Calculated properties

TaPt (P4/mmm)
functional: WC
Debye temperature Θ_D from the average sound velocity: 334.4 K

LaY4Si2O12 (C2/m)
functional: SevenNet-0 (machine-learned potential)
remark: doubtful: the cell and its end members may not have kept one structure
energy relative to the composition-weighted average of Y5Si2O12 and La5Si2O12 in their C2/m forms: -5.112 meV atom⁻¹

LaYMo2N6 (Amm2), (010) in-plane biaxial strain of -1.5%
functional: r²SCAN
remark: without LO-TO splitting
highest-frequency Γ mode without LO–TO splitting: 952 cm⁻¹

LaPdSi (P63/mmc)
functional: PET-MAD-S 1.6 (machine-learned potential)
polycrystalline shear modulus in the Voigt-Reuss-Hill approximation: 25.55 GPa
modulus of elasticity (Hill average): 69.42 GPa
second-order elastic constant C11: 138.9 GPa
second-order elastic constant C12: 98.52 GPa
second-order elastic constant C13: 52.44 GPa
second-order elastic constant C33: 92.03 GPa

CsAuMgTe2 (Cmme)
functional: HSE
computed minimum direct band gap: 3.183 eV

Y2Sc2Se3S (Pm)
functional: DFT-LDA
DOS within ~0.4 eV of E_F: 0.423 states/eV per atom

TiAuIn (F-43m)
functional: GGA-PBEsol
computed E_g: 0.44 eV

CsVTe3 (C2221)
functional: PET-OMat-S (machine-learned potential)
formation energy from the elements: -0.57 eV per atom